First-principles data

bare Co(0001), surface Co atom (bonded to 9 Co, and to I of the adsorbate; level with the adsorbate-free surface's top heavy atom; one of 6 alike) beside reacted SiH2I2 (split into SiH (on Co), H (on Co) and 2 × I (on Co)), coverage 1.19 per nm² by RPBE ΔSCF on r2SCAN+rVV10 geometries (remark: its lab check passed, but had no case like this; other products may be lower; about the mean of a spin-split line) => ΔBE(Co 2p3/2) vs. the substrate peak -0.16 eV